When ordered AlTe0.5Se0.375S0.125 (P3m1) (-2.4% biaxial strain in the (0001) plane) is calculated with HSE06@PBE, the calculated bandgap energy is 1.41 eV. We ran WC on Ga2ScYN4 (R-3m) (on the lattice of YScIn2N4) and found that its calculated bandgap energy is 1.31 eV. When β-Y2Si2O7 (C2/m) is calculated with B3LYP, the calculated bandgap energy is 6.86 eV. When InVN2Cl2 (Cm) is calculated with hybrid DFT (HSE06), the calculated bandgap energy is 2.73 eV. We ran DFT (PBEsol) on CoNiGe4 (R-3m) (+1% uniaxial strain along [0001]) and found that its calculated bandgap energy is 0.00 eV. We ran r2SCAN+SOC on Au3Mg (P63/mmc) and found that its calculated bandgap energy is 0.00 eV. When Pb2HfTiO6 (P4mm) (started as Cm) is calculated with hybrid DFT (HSE06), the calculated bandgap energy is 3.78 eV. When MoWTa (Amm2) is calculated with DFT-LDA, the calculated bandgap energy is 0.00 eV.